{"formula": "GeSb2SeTe3", "case": "2D form", "xc": "PBEsol", "remark": "doubtful: the gap is so narrow that the bands may be inverted", "mean electron mass [m_e]": 0.09}
{"formula": "HgZn3S4", "sg": "P3m1", "xc": "PW91", "mean electron mass [m_e]": 0.12}
{"formula": "Al2HfMgO6", "sg": "P-3m1", "xc": "mBJ", "remark": "doubtful", "mean electron mass [m_e]": 3.45}
{"formula": "GaIn3SSe3", "case": "2D form, -2.4% biaxial strain in its plane", "xc": "r2SCAN", "remark": "doubtful", "mean electron mass [m_e]": 0.63}
{"formula": "Ca2LaLiO12Ti4", "sg": "I4/mmm", "case": "at 8 GPa", "xc": "LDA", "mean electron mass [m_e]": 0.52}
{"formula": "BIn3N4", "sg": "P3m1", "xc": "SCAN", "mean electron mass [m_e]": 0.07}
{"formula": "ordered GaAs0.5P0.5", "sg": "Cm", "case": "-1% uniaxial strain along [001]", "xc": "revPBE+D3", "mean electron mass [m_e]": 0.16}
{"formula": "ordered ZnSe0.4Te0.6", "sg": "R3m", "xc": "PBEsol", "mean electron mass [m_e]": 0.07}
{"formula": "Ba2O9SrZr3", "sg": "Cmmm", "xc": "PBEsol", "mean electron mass [m_e]": 0.48}
{"formula": "rock-salt BrRb", "case": "+1.5% biaxial strain in the (110) plane", "xc": "LDA", "mean electron mass [m_e]": 0.34}
{"formula": "In2N4ScY", "sg": "Cm", "xc": "PBE", "mean electron mass [m_e]": 0.15}
{"formula": "O5Ta2", "sg": "Pbam", "xc": "PBE", "mean electron mass [m_e]": 0.72}
{"formula": "W2Mo2SeTe7", "sg": "P3m1", "xc": "rev-vdW-DF2", "remark": "doubtful", "mean electron mass [m_e]": 0.49}
{"formula": "BaSrCaMgSn2O8", "sg": "P3m1", "xc": "PBE", "mean electron mass [m_e]": 0.36}
{"formula": "Ba2LaO6Sb", "sg": "R-3", "case": "+0.75% shear strain between [1-100] and [11-20]", "xc": "r2SCAN", "remark": "doubtful", "mean electron mass [m_e]": 0.65}
{"formula": "Al3As3Ga2P2", "sg": "R3m", "case": "+2% uniaxial strain along [1-100]", "xc": "LDA", "mean electron mass [m_e]": 0.12}
{"formula": "Cs2NaYCl6", "sg": "Fm-3m", "case": "at 0.5 GPa", "xc": "PBEsol", "mean electron mass [m_e]": 1.25}
{"formula": "F4LiY", "sg": "R-3m", "xc": "WC", "mean electron mass [m_e]": 0.61}
{"formula": "ordered Ga0.75Al0.25N", "sg": "R-3m", "case": "+0.75% biaxial strain in the (0001) plane", "xc": "PBE", "mean electron mass [m_e]": 0.26}
{"formula": "WMoSe3Te", "sg": "P3m1", "xc": "LDA", "remark": "doubtful: the gap is so narrow that the bands may be inverted", "mean electron mass [m_e]": 0.48}
{"formula": "SnWO5", "sg": "Pmn21", "xc": "LDA", "mean electron mass [m_e]": 0.58}
{"formula": "AlGaIn4S3Se3", "sg": "Cm", "case": "-2% biaxial strain in the (001) plane", "xc": "LDA", "mean electron mass [m_e]": 0.25}
{"formula": "KLiNb2O6", "sg": "R3m", "case": "+1.6% biaxial strain in the (0001) plane", "xc": "r2SCAN", "mean electron mass [m_e]": 1.85}
{"formula": "AlGaInP3", "sg": "Imm2", "xc": "PBE", "mean electron mass [m_e]": 0.16}